Calculations on Y6Ge2TeSe3 (C2) with LDA (remark: doubtful: it includes the strain energy of another functional's geometry) yield a formation energy of -1.59 eV per atom.
With r2SCAN, we obtain for CuScBaS3 (Cmcm, orthorhombic) a formation energy of -1.92 eV per atom.